compound & symmetry & method & onset of direct absorption at 1 per μm [eV] & theoretical onset above band gap [eV] & onset of direct absorption at 10 per μm [eV] & direct absorption at 589 nm [per μm] & efficiency of an ideal solar cell 0.5 μm thick by direct absorption [%] \\
\hline
K2PbF4 & Pbam & r2SCAN shifted to the HSE06 gap+SOC & 5.46 & 0.68 & 5.49 & 0.00 & 0.0 \\